r2SCAN run on BaSn4 (No. 63) finished: volume per atom = 31 Å³ per atom
r2SCAN+rVV10 run on Cs2PaI2Cl4 (No. 139) finished: volume per atom = 38 Å³ per atom
r2SCAN+rVV10 run on Ba2SiSe2S2 (P21/m) finished: volume per atom = 28 Å³ per atom
r2SCAN run on TbIrIn (No. 189) finished: volume per atom = 21 Å³ per atom